Calculated properties

r2SCAN meta-GGA gives wulfenite (PbMoO4) (I41/a) (at 300 K) a phonon frequency at 50% of cumulative κ_lat (grain size 100 nm) of 61 cm⁻¹ and a phonon frequency at 90% of cumulative κ_lat (grain size 100 nm) of 335 cm⁻¹.
r2SCAN meta-GGA predicts that Mg3HgS4 (Pmn21) has an electron–LO-phonon coupling constant αe of 1.12, a binding energy of the electron polaron of 41 meV, an electron-polaron mass m_pol of 0.36 m_e, a dimensionless Fröhlich hole–phonon coupling constant of 2.57, an E_bind of the hole polaron of 97 meV and an effective mass of the hole polaron of 3.1 m_e.
r2SCAN meta-GGA gives tetragonal LiNdO₄Ti (P4/nmm) (at T = 300 K) a phonon frequency at 50% of cumulative κ_lat (grain size 100 nm) of 148 cm⁻¹ and a phonon frequency at 90% of cumulative κ_lat (grain size 100 nm) of 410 cm⁻¹.
r2SCAN+SOC predicts that IrAl3 (P63/mmc) (remark: The undoped crystal's own electrons and holes change the coefficient by 10 μV/K or more up to 10²¹ per cm³ at 300 K, up to 10²¹ at 600 K and up to 10²¹ at 900 K, and the second set's often at heavier doping and lower temperature too. Those values, of which some even have their sign reversed, hang on the overlap, and on giving electrons and holes the same relaxation time. HSE06 gives these bands no gap) has an undoped thermopower at room temperature with ∇T along a of 2 μV/K, an undoped thermopower at 600 K with ∇T along a of 6 μV/K, an undoped thermopower at 900 K with ∇T along a of 10 μV/K, a Sc (undoped, 300 K) of -15 μV/K, a Sc (undoped, 600 K) of -28 μV/K and a Sc (undoped, 900 K) of -37 μV/K.